With PBE+D3(BJ), we obtain for Au7Cu3 (C2) (+1.5% biaxial strain in the (100) plane) (remark: doubtful: the k-mesh, or the interpolation on it, may be too coarse) a mean density of states in a window of roughly ±0.2 eV centred on E_F of 0.338 states/eV per atom. Calculations on anti-CdI2-type dititanium oxide (P-3m1, trigonal) (biaxially strained by -4.5% in the (0001) plane, cell otherwise fixed) with GGA-PBE yield a mean density of states in a window of roughly ±0.2 eV centred on E_F of 0.347 states/eV per atom, an energy relative to the unstrained structure of 73.38 meV per atom and an average in-plane stress (tensile positive) of -23.19 GPa. Calculations on silver (Ag) (Fm-3m, cubic) with rSCAN yield a mean density of states in a window of roughly ±0.2 eV centred on E_F of 0.257 states/eV per atom, an average Fermi velocity of 14.72 10⁵ m/s, a shear modulus (VRH average) of 30.86 GPa, an aggregate Young's modulus Y (VRH) of 84.37 GPa, a C11 of 127.6 GPa and a C12 of 94.91 GPa. When Ag (Fm-3m) is measured, the shear modulus is 30 GPa (fcc), the Young's modulus is 76 GPa (fcc, annealed), the C11 is 124 GPa (single crystal, 300 K) and the C12 is 92 GPa (cubic, 298 K). With GGA-PBEsol, we obtain for B2 RuZr (Pm-3m, cubic) (biaxially strained by +2.4% in the (001) plane, cell otherwise fixed) a mean density of states in a window of roughly ±0.2 eV centred on E_F of 0.331 states/eV per atom, an average Fermi velocity of 6.272 10⁵ m/s, an energy relative to the unstrained structure of 27.21 meV per atom and an average in-plane stress (tensile positive) of 10.29 GPa. Calculations on MnVTi (Imma, orthorhombic) (at the lattice parameters of ZrVMn) with LDA (VWN) yield a mean density of states in a window of roughly ±0.2 eV centred on E_F of 0.707 states/eV per atom. With PBE+D3(BJ), we obtain for palladium disulfide (PdS2) (P-3m1, trigonal) a mean density of states in a window of roughly ±0.2 eV centred on E_F of 0.328 states/eV per atom, an average Fermi velocity of 4.256 10⁵ m/s and a ΔE (vs. Pbca phase) of 58.23 meV per atom. Calculations on HfTi3Si3Ge (Pm) with optB88-vdW yield a mean density of states in a window of roughly ±0.2 eV centred on E_F of 0.311 states/eV per atom. Calculations on AlCu2Pt (C2/m, monoclinic) (ε = +2% along [100], all other strain components zero) with GGA-PBE yield a mean density of states in a window of roughly ±0.2 eV centred on E_F of 0.304 states/eV per atom, an average Fermi velocity of 8.370 10⁵ m/s, an energy relative to the unstrained structure of 3.418 meV per atom and a σ (uniaxial, tension positive) of 4.177 GPa. Calculations on BiFeO3 (P4mm) with GGA-PBEsol (remark: not the ground state; doubtful) yield a mean density of states in a window of roughly ±0.2 eV centred on E_F of 0.303 states/eV per atom and a spin polarisation of the electronic states near the Fermi level of -30.10 %. Calculations on RuNiAl2 (P4/mmm) (+0.8% biaxial strain in the (001) plane) with LAK yield a mean density of states in a window of roughly ±0.2 eV centred on E_F of 0.319 states/eV per atom, an average Fermi velocity of 5.709 10⁵ m/s, an energy relative to the unstrained structure of 1.824 meV per atom and an average in-plane stress (tensile positive) of 2.743 GPa. With PBE+D3(BJ), we obtain for HfZrNbS6 (P3m1) (+1.2% biaxial strain in the (0001) plane) a mean density of states in a window of roughly ±0.2 eV centred on E_F of 0.309 states/eV per atom, an energy relative to the unstrained structure of 2.904 meV per atom and an average in-plane stress (tensile positive) of 1.978 GPa. Calculations on AlB2-type zirconium diboride with GGA-PBE yield a mean density of states in a window of roughly ±0.2 eV centred on E_F of 0.104 states/eV per atom. With GGA-PBEsol, we obtain for PdCo (P-6m2, hexagonal) a mean density of states in a window of roughly ±0.2 eV centred on E_F of 1.026 states/eV per atom, an average Fermi velocity of 3.328 10⁵ m/s, a spin polarisation of the electronic states near the Fermi level of -73.92 % and a largest local magnetic moment (spin contribution) of 1.924 Bohr magnetons. Experimentally, PdCo (phase not stated) has an ordered moment of 1.97 μB (for Co, neutron diffraction). With DFT-LDA, we obtain for AlGaB2N4 (P3m1, trigonal) a mean density of states in a window of roughly ±0.2 eV centred on E_F of 0.343 states/eV per atom. Calculations on Cu4NbTi (F-43m, cubic) ((001) biaxial strain, ε = +1%) with PW91 yield a mean density of states in a window of roughly ±0.2 eV centred on E_F of 1.601 states/eV per atom. With GGA-PBEsol, we obtain for ditantalum silicide (Ta2Si) (I4/mcm, tetragonal) ((100) biaxial strain, ε = +1.5%) a mean density of states in a window of roughly ±0.2 eV centred on E_F of 0.551 states/eV per atom, an energy relative to the unstrained structure of 7.386 meV per atom and an average in-plane stress (tensile positive) of 4.926 GPa.